Ba4SiCl4 in C2/m; DFT (PBEsol); elastic Debye temperature θD 149.6 K
HfPt5Pb2 in #139; r2SCAN meta-GGA; elastic Debye temperature θD 177.9 K
Ba2Cu2SO3 in #69; SevenNet-0 (machine-learned potential); elastic Debye temperature θD 338.2 K
PbCd3Se4 in #8; PET-MAD-S 1.6 (machine-learned potential); elastic Debye temperature θD 144.8 K
Ti4Ru3Ag in #69; PET-OMat-S (machine-learned potential); elastic Debye temperature θD 390.1 K
ordered Mg0.2Zn0.8S0.8Te0.2 in #160; DFT (PBEsol); elastic Debye temperature θD 305.1 K
Sr3ZnIn in #63; DFT (PBEsol); elastic Debye temperature θD 196.8 K
ordered MgTe0.75S0.25 in #8; HSE06 hybrid DFT; elastic Debye temperature θD 218.1 K
Sr4AsPClBr in P2/m; HSE06 hybrid DFT; elastic Debye temperature θD 232.9 K
Ba3Hg2P4 in C2/m; DFT (PBEsol); elastic Debye temperature θD 232.0 K
ordered CoSn0.5Ge0.5 in #14; DFT (PBEsol); elastic Debye temperature θD 363.1 K
AgAlSiTe2Se2 in #5; r2SCAN meta-GGA; elastic Debye temperature θD 213.1 K
AgAu5In2 in #5; MACE-MPA-0 (machine-learned potential); elastic Debye temperature θD 118.9 K
CaMgF4 in #109; GAM; elastic Debye temperature θD 425.0 K
RbKScSbTe4 in #10; r2SCAN meta-GGA; elastic Debye temperature θD 200.9 K
ordered Al0.5In1.5Ge2O7 in #166; MACE-MPA-0 (machine-learned potential); elastic Debye temperature θD 467.6 K